HSE06 run on cubic Sc₂O₃ [No. 206], vacancy-assisted diffusion of substitutional fluorine on oxygen sites, path: the lowest for long-range travel, charge +3 (remark: the pair may not be bound; a rival form or path lies close; not checked against measurements) finished: minimum eigenvalue of ΔPij = Pij(saddle) − ⟨Pij(ground state)⟩, averaged over orientations, P being the elastic dipole tensor (positive for expansion) = 0.4 eV, ΔP2 (ΔP1 ≤ ΔP2 ≤ ΔP3), principal values of the saddle-point elastic dipole minus the orientation-averaged ground-state dipole, positive = expansive = 4.4 eV, max. principal value of the migration dipole tensor, transition state minus orientational average of the ground state (> 0 for expansion) = 7.7 eV
HSE06 run on baddeleyite (ZrO₂), lanthanum–lanthanum defect pair (La_Zr–La_Zr), charge -1, spin 1/2, about C1 symmetry, nucleus: Zr with 7 O at 2.07 to 2.20 Å, 2.18 Å from the atom with the most spin (remark: this charge is never the stable one; the isotropic part lacks core polarization) finished: axial hyperfine parameter b of ⁹¹Zr (defined by A∥ = a + 2b) = -0.60 MHz
r2SCAN with HSE06 band edges run on LiNbO3-type LiTaO₃, interstitial iron (Feᵢ), with the pure elements as reservoirs (remark: a lower state may be missing; the guest may have taken a host atom's site; not checked against measurements) finished: formation energy for EF in the middle of the band gap = -0.86 eV, most stable charge state with the Fermi level at midgap = 3 e
ωB97X-D3(BJ) run on WCl₆ + HBr → WBrCl₅ + HCl (gas-phase protonolysis) finished: Δ‡S at 298 K and 1 bar (singlet PES, referenced to separated reactants) = -128.4 J/(mol K), ΔE_ZPE (singlet TS minus separated reactants) = -0.3 kJ/mol